Relaxed structures from a DFT study of BCl3 adsorbed on Cu(100), with half a layer of Cl in fourfold hollows (c(2×2))

They can include metastable forms and reference structures, such as a clean host or a free molecule. Learned potentials proposed many of the starting structures, and made any amorphous part.

A slab (BCl11Cu64), relaxed in r2SCAN+rVV10 with the first 32 atoms held:
76
Lattice="10.07 0 0 0 10.07 0 0 0 28" pbc="T T F"
Cu 1.259 1.259 5
Cu 3.776 1.259 5
Cu 6.294 1.259 5
Cu 8.811 1.259 5
Cu 1.259 3.776 5
Cu 3.776 3.776 5
Cu 6.294 3.776 5
Cu 8.811 3.776 5
Cu 1.259 6.294 5
Cu 3.776 6.294 5
Cu 6.294 6.294 5
Cu 8.811 6.294 5
Cu 1.259 8.811 5
Cu 3.776 8.811 5
Cu 6.294 8.811 5
Cu 8.811 8.811 5
Cu 0 0 6.78
Cu 2.518 0 6.78
Cu 5.035 0 6.78
Cu 7.553 0 6.78
Cu 0 2.518 6.78
Cu 2.518 2.518 6.78
Cu 5.035 2.518 6.78
Cu 7.553 2.518 6.78
Cu 0 5.035 6.78
Cu 2.518 5.035 6.78
Cu 5.035 5.035 6.78
Cu 7.553 5.035 6.78
Cu 0 7.553 6.78
Cu 2.518 7.553 6.78
Cu 5.035 7.553 6.78
Cu 7.553 7.553 6.78
Cu 1.259 1.259 8.58
Cu 3.778 1.259 8.568
Cu 6.295 1.259 8.584
Cu 8.812 1.259 8.569
Cu 1.259 3.776 8.569
Cu 3.776 3.776 8.585
Cu 6.293 3.776 8.568
Cu 8.812 3.776 8.583
Cu 1.259 6.293 8.584
Cu 3.776 6.293 8.569
Cu 6.294 6.295 8.583
Cu 8.812 6.295 8.569
Cu 1.259 8.809 8.568
Cu 3.777 8.811 8.583
Cu 6.295 8.812 8.569
Cu 8.812 8.811 8.585
Cu 5.037 0 10.367
Cu 7.554 0.001 10.369
Cu 0.001 2.517 10.367
Cu 2.519 2.518 10.365
Cu 5.036 2.518 10.368
Cu 7.553 2.517 10.365
Cu 0.001 5.035 10.365
Cu 2.517 5.034 10.369
Cu 5.034 5.035 10.368
Cu 7.551 5.037 10.362
Cu 0 7.552 10.368
Cu 2.518 7.551 10.367
Cu 5.036 7.552 10.366
Cu 7.553 7.554 10.368
Cu -0.001 10.068 10.365
Cu 2.521 10.067 10.36
Cl 1.274 1.243 11.998
Cl 6.294 1.26 12.022
Cl 3.776 3.776 12.024
Cl 8.802 3.786 12.01
Cl 1.258 6.294 12.022
Cl 6.294 6.293 12.02
Cl 3.781 8.808 12.018
Cl 8.81 8.812 12.024
Cl 9.051 1.412 14.783
Cl 1.114 3.553 14.77
B 9.757 2.846 15.474
Cl 9.036 3.572 16.88

A slab (BCl11Cu64), relaxed in r2SCAN+rVV10 with the first 32 atoms held:
76
Lattice="10.07 0 0 0 10.07 0 0 0 28" pbc="T T F"
Cu 1.259 1.259 5
Cu 3.776 1.259 5
Cu 6.294 1.259 5
Cu 8.811 1.259 5
Cu 1.259 3.776 5
Cu 3.776 3.776 5
Cu 6.294 3.776 5
Cu 8.811 3.776 5
Cu 1.259 6.294 5
Cu 3.776 6.294 5
Cu 6.294 6.294 5
Cu 8.811 6.294 5
Cu 1.259 8.811 5
Cu 3.776 8.811 5
Cu 6.294 8.811 5
Cu 8.811 8.811 5
Cu 0 0 6.78
Cu 2.518 0 6.78
Cu 5.035 0 6.78
Cu 7.553 0 6.78
Cu 0 2.518 6.78
Cu 2.518 2.518 6.78
Cu 5.035 2.518 6.78
Cu 7.553 2.518 6.78
Cu 0 5.035 6.78
Cu 2.518 5.035 6.78
Cu 5.035 5.035 6.78
Cu 7.553 5.035 6.78
Cu 0 7.553 6.78
Cu 2.518 7.553 6.78
Cu 5.035 7.553 6.78
Cu 7.553 7.553 6.78
Cu 1.26 1.26 8.584
Cu 3.777 1.259 8.57
Cu 6.294 1.259 8.585
Cu 8.811 1.26 8.569
Cu 1.259 3.777 8.57
Cu 3.775 3.775 8.583
Cu 6.294 3.775 8.568
Cu 8.813 3.776 8.584
Cu 1.259 6.294 8.585
Cu 3.775 6.294 8.568
Cu 6.294 6.294 8.581
Cu 8.813 6.294 8.568
Cu 1.26 8.811 8.569
Cu 3.776 8.813 8.584
Cu 6.294 8.813 8.568
Cu 8.812 8.812 8.582
Cu 0.002 0.002 10.364
Cu 2.519 0 10.368
Cu 5.036 0 10.37
Cu 7.552 0.001 10.366
Cu 0 2.519 10.368
Cu 2.518 2.518 10.368
Cu 5.035 2.516 10.369
Cu 7.553 2.517 10.368
Cu 0 5.036 10.37
Cu 2.517 5.035 10.369
Cu 5.032 5.032 10.358
Cu 7.555 5.033 10.361
Cu 0.001 7.552 10.366
Cu 2.517 7.553 10.368
Cu 5.033 7.555 10.361
Cu 7.554 7.554 10.362
Cl 1.262 1.262 12.019
Cl 6.293 1.257 12.024
Cl 3.78 3.78 12.021
Cl 8.807 3.776 12.02
Cl 1.257 6.293 12.023
Cl 6.29 6.29 12.001
Cl 3.776 8.807 12.02
Cl 8.821 8.821 12.005
Cl 8.632 6.487 14.838
Cl 6.495 8.617 14.846
B 6.973 6.958 15.08
Cl 5.797 5.777 15.581

A slab (BCl11Cu64), relaxed in rev-vdW-DF2 with the first 32 atoms held:
76
Lattice="10.204 0 0 0 10.204 0 0 0 28.3724" pbc="T T F"
Cu 1.276 1.276 5.066
Cu 3.826 1.276 5.066
Cu 6.378 1.276 5.066
Cu 8.928 1.276 5.066
Cu 1.276 3.826 5.066
Cu 3.826 3.826 5.066
Cu 6.378 3.826 5.066
Cu 8.928 3.826 5.066
Cu 1.276 6.378 5.066
Cu 3.826 6.378 5.066
Cu 6.378 6.378 5.066
Cu 8.928 6.378 5.066
Cu 1.276 8.928 5.066
Cu 3.826 8.928 5.066
Cu 6.378 8.928 5.066
Cu 8.928 8.928 5.066
Cu 0 0 6.87
Cu 2.551 0 6.87
Cu 5.102 0 6.87
Cu 7.653 0 6.87
Cu 0 2.551 6.87
Cu 2.551 2.551 6.87
Cu 5.102 2.551 6.87
Cu 7.653 2.551 6.87
Cu 0 5.102 6.87
Cu 2.551 5.102 6.87
Cu 5.102 5.102 6.87
Cu 7.653 5.102 6.87
Cu 0 7.653 6.87
Cu 2.551 7.653 6.87
Cu 5.102 7.653 6.87
Cu 7.653 7.653 6.87
Cu 1.276 1.276 8.694
Cu 3.827 1.275 8.68
Cu 6.378 1.276 8.695
Cu 8.929 1.276 8.679
Cu 1.276 3.827 8.68
Cu 3.825 3.825 8.693
Cu 6.378 3.824 8.678
Cu 8.93 3.826 8.693
Cu 1.276 6.378 8.695
Cu 3.824 6.378 8.678
Cu 6.378 6.378 8.69
Cu 8.93 6.378 8.678
Cu 1.277 8.928 8.679
Cu 3.826 8.93 8.694
Cu 6.378 8.93 8.678
Cu 8.93 8.929 8.691
Cu 0.002 0.002 10.491
Cu 2.553 0 10.496
Cu 5.103 0 10.497
Cu 7.652 0.001 10.494
Cu 5.102 2.55 10.496
Cu 0.001 2.552 10.496
Cu 2.552 2.552 10.496
Cu 7.653 2.55 10.496
Cu 0 5.103 10.497
Cu 2.55 5.102 10.496
Cu 5.098 5.098 10.484
Cu 7.656 5.099 10.487
Cu 0.001 7.652 10.494
Cu 2.551 7.653 10.496
Cu 5.1 7.656 10.487
Cu 7.655 7.655 10.488
Cl 6.374 6.372 12.137
Cl 8.937 8.938 12.147
Cl 1.28 1.278 12.161
Cl 6.376 1.274 12.166
Cl 3.831 3.83 12.164
Cl 8.925 3.825 12.162
Cl 1.276 6.376 12.165
Cl 3.828 8.923 12.163
Cl 8.753 6.55 15.022
Cl 6.584 8.664 15.061
B 7.081 7 15.266
Cl 5.911 5.79 15.735

A slab (BCl11Cu64), relaxed in vdW-DF2 with the first 32 atoms held:
76
Lattice="10.6168 0 0 0 10.6168 0 0 0 29.5204" pbc="T T F"
Cu 1.327 1.327 5.272
Cu 3.981 1.327 5.272
Cu 6.636 1.327 5.272
Cu 9.289 1.327 5.272
Cu 1.327 3.981 5.272
Cu 3.981 3.981 5.272
Cu 6.636 3.981 5.272
Cu 9.289 3.981 5.272
Cu 1.327 6.636 5.272
Cu 3.981 6.636 5.272
Cu 6.636 6.636 5.272
Cu 9.289 6.636 5.272
Cu 1.327 9.289 5.272
Cu 3.981 9.289 5.272
Cu 6.636 9.289 5.272
Cu 9.289 9.289 5.272
Cu 0 0 7.148
Cu 2.655 0 7.148
Cu 5.308 0 7.148
Cu 7.963 0 7.148
Cu 0 2.655 7.148
Cu 2.655 2.655 7.148
Cu 5.308 2.655 7.148
Cu 7.963 2.655 7.148
Cu 0 5.308 7.148
Cu 2.655 5.308 7.148
Cu 5.308 5.308 7.148
Cu 7.963 5.308 7.148
Cu 0 7.963 7.148
Cu 2.655 7.963 7.148
Cu 5.308 7.963 7.148
Cu 7.963 7.963 7.148
Cu 1.327 1.329 9.044
Cu 3.982 1.326 9.043
Cu 6.636 1.329 9.046
Cu 9.29 1.328 9.041
Cu 1.327 3.981 9.042
Cu 3.978 3.98 9.043
Cu 6.636 3.977 9.039
Cu 9.292 3.981 9.043
Cu 1.328 6.637 9.045
Cu 3.978 6.635 9.039
Cu 6.635 6.636 9.036
Cu 9.293 6.634 9.038
Cu 1.33 9.289 9.041
Cu 3.98 9.293 9.044
Cu 6.635 9.292 9.039
Cu 9.29 9.292 9.037
Cu 0.002 0.003 10.9
Cu 5.312 2.65 10.91
Cu 0.003 2.654 10.91
Cu 2.654 2.655 10.908
Cu 7.96 2.652 10.911
Cu 2.655 5.306 10.91
Cu 5.301 5.302 10.891
Cu 7.971 5.302 10.895
Cu 10.615 5.308 10.911
Cu 0.004 7.957 10.904
Cu 2.651 7.962 10.911
Cu 5.309 7.965 10.896
Cu 7.963 7.963 10.893
Cu 2.659 10.614 10.909
Cu 5.306 10.616 10.912
Cu 7.963 10.615 10.905
Cl 6.641 6.596 12.621
Cl 9.323 9.284 12.627
Cl 1.353 1.306 12.651
Cl 6.639 1.283 12.66
Cl 9.289 3.943 12.655
Cl 4.003 3.958 12.654
Cl 1.33 6.596 12.658
Cl 3.992 9.242 12.656
Cl 9.169 6.88 15.495
Cl 6.972 9 15.554
B 7.495 7.335 15.801
Cl 6.347 6.126 16.364
